DFT results

Q: What does revTPSS give for PdPt₂Sb₂ (space group R3̄m, No. 166) (remark: doubtful: it includes the strain energy of another functional's geometry)?
A: The formation energy is -0.4 eV per atom.

Task: estimate the PET-OMAD-S (machine-learned potential) result for Zn₅HgSe₆ (space group P1, No. 1).
Answer: formation energy -0.5 eV per atom

Task: estimate the GGA-PBEsol result for NiRhCu3 (space group Imm2).
Answer: formation energy 0.0 eV per atom

Q: What does AM05 give for ordered PbMo₀.₅W₀.₅O₄ (space group I4̄, No. 82) (remark: doubtful: it includes the strain energy of another functional's geometry)?
A: The formation energy is -1.9 eV per atom.